First-principles data

Compound  Symmetry  System  Method  Result
Ga5PSb4  I-4  Ge substituting for Ga (next to 4 Sb), 1 in 20  PBEsol  computed gap between filled and empty levels 0.000 eV
CaIrNiP$_2$  I-4m2, No. 119  -  HSE06  density of states within about 0.4 eV of the Fermi level 0.367 states/eV per atom